Simulation summary

According to MACE-MPA-0 (machine-learned potential), HfWNb2O8 [Pmmm, #47] (remark: doubtful: it relaxed to a cell whose proportions differ from the given one's by over 8%; without LO-TO splitting) has a highest optical phonon frequency at Γ of 626 1/cm. According to DFT-PBEsol, tetragonal zinc phosphide (biaxially strained by +2% in the (001) plane) has an E$_{strain}$ of 4.349 meV per atom and an average in-plane stress (tensile positive) of 2.072 GPa.